ωB97M-V/SMD//B3LYP-D4 with no outer waters predicts that [Zr(H3SiO4)(OH)4(H2O)]− in water (distorted octahedral, singlet, ligand bound by 1 O, protonated at O ×3; ligand, in any protonation state: silicate) has a Zr–O(ligand) WBI of 0.60, a Zr–OH Wiberg bond index (min) of 0.58, a largest Wiberg index between zirconium and any coordinated OH⁻ of 0.80 and a Wiberg bond index (WBI) of the Zr–water bond of 0.21.